First-principles data

AlGaTe3 [Cc, no. 9] by r²SCAN + spin-orbit coupling (remark: The undoped crystal's own electrons and holes change the coefficient by 10 μV/K or more up to 10¹⁸ per cm³ at 900 K, and the second set's often at heavier doping and lower temperature too. Those values hang on the gap, and on giving electrons and holes the same relaxation time. r2SCAN usually makes a gap too narrow. HSE06 gives these bands a gap of 1.23 eV) => intrinsic conductivity per unit relaxation time (σ/τ) along the best-conducting principal axis at T = 600 K 0.0017 ×10¹⁸ per Ω m s, intrinsic conductivity per unit relaxation time (σ/τ) along the best-conducting principal axis at T = 900 K 0.051 ×10¹⁸ per Ω m s, undoped conductivity-to-relaxation-time ratio in the second most conductive principal direction at 600 K 0.00087 ×10¹⁸ per Ω m s, undoped conductivity-to-relaxation-time ratio in the second most conductive principal direction at 900 K 0.027 ×10¹⁸ per Ω m s, undoped σ/τ along the least conducting axis at 600 K 0.00071 ×10¹⁸ per Ω m s, undoped σ/τ along the least conducting axis at 900 K 0.021 ×10¹⁸ per Ω m s